DFT results

crystal & space group & theory & result \\
\hline
In1 K1 S4 Sc2 & No. 187 & r²SCAN & electrons per atom (filled shells, S 3p) 4.9; band centre from the valence band top (filled shells, S 3p) -2.67 eV \\
Al4 Co3 Fe1 & No. 123 & r²SCAN & absorption of a small sphere in water (400 to 700 nm) 18 μm²/μm³; absorption of a small sphere in water (700 to 1350 nm) 5.6 μm²/μm³ \\
Cu5 Rh1 Zr6 & No. 65 & r²SCAN & net moment 0.2 μB per atom \\
Ce1 Ga1 Se2 & No. 11 & HSE06 & calculated least direct gap 2.28 eV \\